First-principles data

Calculations on Zn₄CdS₄Te (space group R3m, no. 160) (at the lattice parameters of MgZn₄S₄Te) with r2SCAN meta-GGA yield an average nearest-neighbor distance of 2.364 Å and a mean Cd-site bond distance (CN = 4) of 2.491 Å.
With r2SCAN meta-GGA, we obtain for YZn₃Ru₂ intermetallic (space group Cmmm, no. 65) (at the lattice parameters of YZn₃Co₂) an average nearest-neighbor distance of 2.563 Å and a mean Ru-site bond distance (CN = 8) of 2.517 Å.
With r2SCAN meta-GGA, we obtain for AuGaSn intermetallic (space group F4̄3m, no. 216) (at the lattice parameters of NiGaSn) an average nearest-neighbor distance of 2.559 Å and a mean Au-site bond distance (CN = 8) of 2.559 Å.
With r2SCAN meta-GGA, we obtain for TaW3 (space group Immm) (+2% biaxial strain in the (001) plane, other dimensions held) an average nearest-neighbor distance of 2.774 Å, a minimum distance from Ta to its nearest neighbors of 2.817 Å and a first-shell Ta bond distance (max.) of 2.821 Å.
With r2SCAN meta-GGA, we obtain for cesium cobalt sulfide (CsCoS₂) (space group Immm, no. 71) (ε = -3.6% along [001], all other strain components zero) an average nearest-neighbor distance of 2.516 Å, a minimum distance from Cs to its nearest neighbors of 3.425 Å and a first-shell Cs bond distance (max.) of 4.330 Å.
With r2SCAN+rVV10, we obtain for Ge₃InGaTe₆ (space group R3m, no. 160) (at the lattice parameters of Ge₃BiGaTe₆) an average nearest-neighbor distance of 2.831 Å and a mean In-site bond distance (CN = 6) of 2.981 Å.
With r2SCAN meta-GGA, we obtain for ordered Sn₀.₂₅Ge₀.₇₅ (space group P4̄m2, no. 115) (sheared by +2.25% between the [110] and [001] axes) an average nearest-neighbor distance of 2.521 Å, a minimum distance from Sn to its nearest neighbors of 2.612 Å and a first-shell Sn bond distance (max.) of 2.629 Å.
With r2SCAN meta-GGA, we obtain for strontium lithium aluminum silicide (Sr₂Li₃Al₄Si) (space group P4̄m2, no. 115) (at the lattice parameters of Sr₂Zn₃Al₄Si) an average nearest-neighbor distance of 2.735 Å and a d_avg (Li site to first-shell neighbours) of 2.606 Å.
Calculations on Ni2PtAl3 (space group Cmmm) (on the lattice of Ni2CuAl3) with r2SCAN meta-GGA yield an average nearest-neighbor distance of 2.460 Å and a mean Pt-site bond distance (CN = 14) of 2.688 Å.
With r2SCAN meta-GGA, we obtain for TiSrP₂O₈ (space group C2/m, no. 12) (at the lattice parameters of SrHfP₂O₈) an average nearest-neighbor distance of 1.658 Å and a mean Ti-site bond distance (CN = 6) of 1.963 Å.
With HSE06 hybrid DFT, we obtain for Si₃GeSn₂ (space group P3m1, no. 156) (ε_biax = -2.25% in the (0001) plane, all other strains zero) an average nearest-neighbor distance of 2.444 Å, a minimum distance from Ge to its nearest neighbors of 2.451 Å and a first-shell Ge bond distance (max.) of 2.630 Å.
With r2SCAN meta-GGA, we obtain for Nb₃TaAs₂P₂ (space group Cm, no. 8) (ε_biax = -3.6% in the (001) plane, all other strains zero) an average nearest-neighbor distance of 2.494 Å, a minimum distance from Nb to its nearest neighbors of 2.465 Å and a first-shell Nb bond distance (max.) of 2.593 Å.
Calculations on AlIn₄P₄Sb (space group R3m, no. 160) (at the lattice parameters of In₄AlAs₄Sb) with r2SCAN meta-GGA yield an average nearest-neighbor distance of 2.590 Å and a mean P-site bond distance (CN = 4) of 2.627 Å.